When a neutral Mo-on-W antisite in WMoSSe3 (P3m1) (24-atom cell, from the pure elements) is calculated with PET-OMat-S+D3(BJ) (machine-learned potential), the formation energy is -0.37 eV.
When a neutral O vacancy (site 3 of 4) in HfTi3O8 (P-4m2) (48-atom cell, from the pure elements) is calculated with PBEsol, the formation energy is 5.92 eV.